- Ba2PbS3 (space group P-3m1), P3m1 order with 17% unlike pairs: CAM-B3LYP (remark: doubtful: it includes the strain energy of another functional's geometry) energy relative to the P-3m1 order with 33% unlike pairs 0.957 meV/atom
- ZrCu (space group Cm), -4.5% uniaxial strain along [001]: PBEsol density of states within about 0.2 eV of the Fermi level 0.972 states/eV per atom, energy relative to the unstrained cell 2.328 meV/atom, uniaxial stress, positive in tension -1.686 GPa
- Sn3Fe3Mn2 (space group Pmmm): r2SCAN density of states within about 0.2 eV of the Fermi level 0.525 states/eV per atom, spin polarisation near the Fermi level -27.87 %, largest spin moment on one atom 3.647 μB
- WHf3S4Se4 (space group R3m): SevenNet-l3i5 (machine-learned potential) lowest optical phonon at the zone centre (negative if imaginary) 35.68 cm⁻¹
- Mo4W2Nb (space group C2/m), at 8 GPa: r2SCAN longest distance from Mo to its first shell of neighbours 2.767 Å, change in volume -2.751 %
- Cu3Ti2 (space group I4/mmm), +1% biaxial strain in the (001) plane: r2SCAN density of states within about 0.2 eV of the Fermi level 0.549 states/eV per atom, spin polarisation near the Fermi level -15.76 %, largest spin moment on one atom 0.505 μB
- C2N2Te (space group Cmce), at 3 GPa: HSE06+BSE binding energy of the lowest direct exciton 1.030 eV, refractive index at 589 nm with excitons 2.147
- ZnBaSb2 (space group P4/nmm), +1.6% biaxial strain in the (001) plane: rev-vdW-DF2 (remark: doubtful) density of states within about 0.2 eV of the Fermi level 0.174 states/eV per atom